First-principles data

HgSiSe [#156], at 1 GPa; DFT (r2SCAN); density of states within about 0.2 eV of the Fermi level: 0.265 states/eV per atom; mean Fermi velocity: 7.268 10⁵ m/s
PtSeO₄ [#63]; DFT (r2SCAN); electron effective mass: 0.49 m_e
manganese(II) hexafluorotitanate [#148]; DFT (r2SCAN); lattice constant a: 5.201 Å; lattice constant c: 13.88 Å; density: 3.322 g/cm³; mean distance to the nearest neighbour: 1.907 Å [lab value: MnTiF6 (VF3 type, R-3c): density 3.09 g/cm³ (powder, X-ray density)]
Al₃Pd₄Hf [#166], -1% biaxial strain in the (0001) plane; DFT (r2SCAN); lattice constant a: 4.369 Å; lattice constant c: 22.00 Å; density: 9.385 g/cm³; mean distance to the nearest neighbour: 2.632 Å; shortest distance from Hf to its first shell of neighbours: 2.751 Å; longest distance from Hf to its first shell of neighbours: 2.800 Å
PtCo₄Si₅ [#83]; DFT-PBEsol; density of states within about 0.2 eV of the Fermi level: 0.654 states/eV per atom; spin polarisation near the Fermi level: -13.35 %; largest spin moment on one atom: 0.305 μB
NiVO4 [P2/c], -0.75% uniaxial strain along [010]; DFT-PBEsol; volume: 9 Å³/atom
Mo2N [I41/amd], +1.2% shear strain between [110] and [001]; rMGGAC; density of states within about 0.2 eV of the Fermi level: 0.663 states/eV per atom
SnAlZn₂Co₂ [#38]; MACE-MPA-0 (machine-learned potential); lowest optical phonon at the zone centre (negative if imaginary): 48.38 cm⁻¹
OsS2Br12 [C2/m], at 1.5 GPa; HISS; largest spin moment on one atom: 1.474 μB
RTP (TiRbPO₅), at 5 GPa; DFT-PBEsol (remark: without LO-TO splitting); highest zone-center phonon: 1120 cm-1
AlV₃Mn₂S₈ [#166]; PET-OMat-S (machine-learned potential); lowest optical phonon at the zone centre (negative if imaginary): -177.0 cm⁻¹
Rh₃RbO₆ [#12]; DFT (r2SCAN) (remark: doubtful: it includes the strain energy of another functional's geometry); formation energy: -1.1 eV/atom